HfZrTi2Te8 (P21/m), 2 + 2 superlattice by rev-vdW-DF2 -> average volume per atom 28.1 Å³/atom
Pt2AuIn (I4/mmm) by SevenNet-l3i5 (machine-learned potential) -> average volume per atom 17.3 Å³/atom
tetragonal Ca6SiGeO2 (P4/mmm, No. 123), superlattice, 2/2 stacking by HSE06 -> average volume per atom 20.9 Å³/atom
MoSi2-type Au2Al by r²SCAN -> average volume per atom 16.4 Å³/atom